DFT results

Q: What does DFT (r2SCAN) give for La2FeC [Immm]?
A: The cell volume per atom is 25.9 Å3/atom.

Q: What does DFT (r2SCAN) give for Y₃SnSe₂ [C2/c]?
A: The cell volume per atom is 26.2 Å3/atom.